{"formula": "MgPt4Zn3", "sg": "No. 139", "xc": "r²SCAN", "ΔH_f [eV/atom]": -0.7}
{"formula": "La5AlGe2", "sg": "No. 140", "xc": "r²SCAN", "ΔH_f [eV/atom]": -0.6}
{"formula": "SrNi2(PO4)2", "sg": "No. 148", "xc": "r2SCAN+U", "calculated minimum direct band gap [eV]": 4.34}
{"formula": "MnSn2SbTe5", "sg": "No. 36", "xc": "r2SCAN+rVV10 shifted to the HSE06 gap", "refractive index along the a axis at 589 nm": 3.72, "refractive index n_b at 589 nm": 4.42, "c-axis refractive index at 589 nm": 4.11}
{"formula": "alpha-SrCr2O4", "xc": "r2SCAN+U", "net magnetic moment μ [μ_B/atom]": 0.0}
{"formula": "Rh13Ir3", "sg": "No. 38", "xc": "r²SCAN", "worst-axis ρ_0λ [×10⁻¹⁶ Ω m²]": 7.96}
{"formula": "NbV2Ga3", "sg": "No. 65", "xc": "r²SCAN", "Ga 4p electron count per atom (filled states)": 2.3, "E_F-referenced center of mass of the occupied Ga 4p partial DOS [eV]": -4.01}
{"formula": "C20H24N6NiO4", "sg": "No. 2", "xc": "r2SCAN+rVV10", "bulk modulus B_0 [GPa]": 14}